DFT results

| compound | functional | remark | ΔrE for separately adsorbed species [eV] |
|---|---|---|---|
| Zn(C2H5)* → Zn* + C2H5* on Ru(0001) | rev-vdW-DF2 | this method puts whole depositions too far uphill | -0.43 |